First-principles data

CsSrVS4 (P21/m) was studied in r2SCAN+rVV10, where its Sr quadrupolar coupling constant C$_{Q}$ (absolute value) equals 31.4 MHz, its frequency of the uppermost Sr NQR line equals 4.98 MHz, its V-site V$_{zz}$ equals -1.55 ×10²¹ V/m², its asymmetry parameter of the electric field gradient at V equals 0.02, its V quadrupolar coupling constant C$_{Q}$ (absolute value) equals 1.95 MHz and its frequency of the uppermost V NQR line equals 0.417 MHz. Rh4PdZn5 (P4/mmm) was studied in DFT-r2SCAN, where its bulk elastic modulus equals 188 GPa. Within r2SCAN+U, Fr$_{2}$CuCr$_{4}$O$_{14}$·2H$_{2}$O (P$\bar{1}$) is found to have a volume of 15.1 Å³/atom. barium pernitride (I4/mmm) was studied in DFT-r2SCAN, where its volume-specific absorption cross-section σ$_{abs}$/V of a small sphere in H₂O (400–700 nm) equals 47 μm²/μm³ and its volume-specific absorption cross-section σ$_{abs}$/V of a small sphere in H₂O (700–1350 nm) equals 5.6 μm²/μm³.